[GGA-PBEsol] α-GeTe(11-20) slab (R3m), 12.5 Å thick: electron affinity = 4.1 eV; vs experimental value: GeTe (R3m): electron affinity 4.2 eV (2e+20 carriers per cm³, from Al-Al2O3-GeTe junction, tunnelling)
[PBE+D3(BJ)] rhombohedral Sb2SeTe2 (R3m), freestanding sheet, layer count 3 (remark: doubtful): electron affinity = 5.1 eV
[LAK] HgZnS2 (R3m), (11-20) surface, 7.9 Å film: electron affinity = 4.3 eV
[DFT-LDA] tetragonal GeSc2Te4(100) slab (I-4m2), 8.9 Å thick: electron affinity = 4.5 eV
[HSE06@PBE] monoclinic MgZnCl4 (C2/m), freestanding sheet, layer count 2: electron affinity = 3.0 eV
[GGA-PBE] trigonal MnZnOS(11-20) slab (P3m1), 3.6 Å thick: electron affinity = 3.6 eV
[HSE] trigonal TiSiC2(11-20) slab (P3m1), 6.5 Å thick: electron affinity = 3.0 eV
[GGA-PBE] monoclinic MgCu2TiO4(010) slab (C2/m), 7.6 Å thick: electron affinity = 4.1 eV
[HSE] tetragonal VNbO4(110) slab (I41md), 4.7 Å thick (remark: doubtful: this k-mesh is coarse for a metal): electron affinity = 4.1 eV
[GGA-PBE] trigonal InGaP2(11-20) slab (P3m1), 8.1 Å thick: electron affinity = 3.8 eV
[HSE06@PBE] orthorhombic HfO2(010) slab (Pca21), 5.0 Å thick: electron affinity = 3.1 eV; vs experimental value: HfO2 (phase not stated): electron affinity 2.7 eV
[GGA-PBEsol] hexagonal HgS(10-10) slab (P63mc), 7.2 Å thick: electron affinity = 4.7 eV
[GGA-PBE] orthorhombic SiGe(100) slab (Pmma), 5.9 Å thick hydrogen-passivated film: electron affinity = 3.2 eV
[HSE] cubic KRbAu2(110) slab (Fm-3m), 5.8 Å thick: electron affinity = 2.2 eV
[r²SCAN] rutile SnO2(001) slab (P42/mnm), 8.0 Å thick: electron affinity = 5.7 eV; vs experimental value: SnO2 (P42/mnm): electron affinity 4.9 eV
[HSE06+D3(BJ)] trigonal MgZnO2(11-20) slab (P3m1), 4.9 Å thick: electron affinity = 3.0 eV